Calculated properties

crystal  space group  case  functional  remark  result
C7H5P  Pc  -0.5% uniaxial strain along [010]  HSE06+D3  doubtful: the cell may not be fully relaxed  theoretical minimum direct band gap 4.147 eV; hole conductivity effective mass (directional harmonic mean) 2.954 mₑ; elastic strain energy 0.007 meV/atom; uniaxial stress (tension positive) -0.073 GPa
Mg2LiAlTe4  I-42m  -  hybrid DFT (HSE06)  -  theoretical minimum direct band gap 3.338 eV